Calculated properties

According to r2SCAN+rVV10 with HSE06 band edges, hexagonal GaN(10-10) covered by orthorhombic YScO3(110) has a valence offset (film less substrate) of -1.20 eV and a conduction offset (film less substrate) of 1.90 eV.

According to r2SCAN+rVV10, cubic LiF(100)/cubic Ge(100) has a shortest distance across of 2.67 Å and an interface dipole of -1.17 eV.